Crystal & Space group & Theory & Calculated energy gap including spin-orbit interaction [eV] \\
\hline
Sr2FeWO6 & P-1 & r²SCAN+U & 1.63 \\
monoclinic RuRh$_2$Pt$_6$ & C2/m & DFT-r2SCAN & 0.00 \\
tetragonal Sr$_2$MgGa$_4$Sn$_3$ & P$\bar{4}$m2 & DFT-r2SCAN & 0.00 \\
tetragonal ScNi$_9$Sb$_2$ & P4/mmm & DFT-r2SCAN & 0.00 \\
monoclinic Pt$_2$Cu$_3$Zn & P2$_1$/m & DFT-r2SCAN & 0.00 \\
orthorhombic SnTe$_2$ & Pbca & r²SCAN+rVV10 & 0.00 \\
Sr2MnCrCmO7 & I4mm & r²SCAN+U & 0.00 \\
tetragonal MgVRhIr & P4mm & DFT-r2SCAN & 0.00 \\
Sr3Y3ScTe8 & R-3m & DFT-HSE06 & 0.00 \\
cubic Sr$_2$TaNbO$_6$ & Fm$\bar{3}$m & DFT-HSE06 & 0.00 \\
CaHfTiPt2 & I-4m2 & DFT-r2SCAN & 0.00 \\
rhombohedral Y$_4$P$_2$Te & R$\bar{3}$m & r²SCAN+rVV10 & 0.00 \\
orthorhombic PuHgInSb & Pmmm & r²SCAN+rVV10 & 0.00 \\
tetragonal MgPd$_2$Te & P4/mmm & DFT-HSE06 & 0.00 \\
tetragonal SrAu$_2$Si$_2$ & I4/mmm & DFT-r2SCAN & 0.00 \\
Ca2Pd3Sn5 & Cmc21 & DFT-r2SCAN & 0.00 \\